At the r2SCAN, against HSE06's band edges level, a N-on-O substitution (N$_\text{O}$) in cuprous oxide [#224] shows a depth of the deepest CTL from the closest band edge of 0.50 eV and a dopant acceptor ionisation energy from the valence-band edge of 0.50 eV.
At the HSE06 hybrid DFT level, Sr$_2$CuFeO$_6$ [#225] shows a calculated smallest direct gap of 0.84 eV.
According to r2SCAN+U+rVV10, Zn$_2$V$_4$O$_9$ [#15] has a modulus of elasticity in shear of 66 GPa and a Young's modulus E of 175 GPa.
At the r2SCAN meta-GGA level, Cu$_2$GaTe$_3$ [#44] shows a cell volume per atom of 26.4 Å³/atom.
According to r2SCAN meta-GGA, Y3Si4 [Cmcm] has a modulus of elasticity in shear of 58 GPa and a Young's modulus E of 141 GPa.
According to r2SCAN meta-GGA, the (011) facet of HfAl [#62] has a surface energy per unit area of 1.95 J m⁻².
According to r2SCAN+rVV10, CrSn15Te16 [Im-3m] has a bulk modulus B$_0$ of 47 GPa.
According to r2SCAN meta-GGA, the (112) facet of Rh$_2$NbGa [#139] has a surface energy per unit area of 1.92 J m⁻².